Simulation summary

With r²SCAN with HSE06 band edges, we obtain for the Mg vacancy (V$_{\mathrm{Mg}}$) in karrooite (MgTi$_2$O$_5$) (Cmcm) (at the chemical potential limit most favorable to the defect) a defect formation energy E^f for a mid-gap Fermi level of 2.32 eV. Calculations on Al replacing Ti complexed with Mg replacing Ti (Al$_{\mathrm{Ti}}$–Mg$_{\mathrm{Ti}}$) in anatase TiO$_2$ with HSE06 (remark: the host may rearrange around Al_Ti–Mg_Ti(+1); a lower state of Al_Ti–Mg_Ti(+1) may be missing; the host may rearrange around Al_Ti(+1); the host may rearrange around Mg_Ti(+2)) yield a binding energy of the complex (positive means attraction) for Fermi level at the host's own trapped hole's level of 1.40 eV. With r²SCAN, we obtain for the (1 0 0) facet of YPtAl$_2$ (Cmcm) (top layer YPtAl$_2$, then YPtAl$_2$) an average surface stress (f$_{xx}$ + f$_{yy}$)/2 (positive in tension) of 2.2 N/m. Calculations on the Zn vacancy (V$_{\mathrm{Zn}}$) in ZnBe$_2$Se$_3$ (Cc) with r²SCAN with HSE06 band edges yield a N$_{unpaired}$ (q = -1) of 1 and a N$_{unpaired}$ (q = -2) of 0.00. With r²SCAN, we obtain for the neutral O vacancy (V$_{\mathrm{O}}$) in body-centered cubic Ag$_3$PO$_4$ (O-rich growth conditions) an E$_{form}$ of 3.29 eV. Calculations on the (0 1 0) facet of La$_3$Ag$_4$Si$_2$ (C2/m) (top layer La$_3$Ag$_4$Si$_2$, then La$_3$Ag$_4$Si$_2$) with r²SCAN yield a work function φ of 3.33 eV. Calculations on Se replacing P (Se$_{\mathrm{P}}$) in Ca$_5$P$_8$ (C2/m) (4i site at (0.28, 0, 0.74)) with r²SCAN with HSE06 band edges yield a N$_{unpaired}$ (q = +1) of 0.00, a N$_{unpaired}$ (q = 0) of 1 and a N$_{unpaired}$ (q = -1) of 0.00. Calculations on the (11$\bar{2}$0) facet of CaAgAs (P$\bar{6}$2m) (top layer Ag, then 2 Ag and, on the other side, top layer 2 Ca, then Ca) with r²SCAN yield an average surface energy of 1.04 J m⁻² and an average of the principal surface stresses (mean of both faces, tension positive) of 0.3 N/m.